First-principles data

LAK run on Ni3CuAl2 (P4/mmm), neutral Ni-on-Cu antisite defect (NiCu), 24-atom cell, from the pure elements (remark: doubtful: it includes the strain energy of another functional's geometry) finished: formation energy = 0.2 eV
HISS run on SnPtSe4 (P-3m1), neutral Pt vacancy (VPt), 48-atom cell finished: theoretical widest gap near the Fermi level = 0.425 eV, theoretical gap between filled and empty levels = 0.425 eV